Computed values

Formula & Symmetry & Theory & Energy relative to the P$\bar{4}$3m ordering [meV/atom] \\
\hline
NaAu$_{3}$ZrTe$_{4}$ & No. 111 & SevenNet-l3i5 (machine-learned potential) & 138.6 \\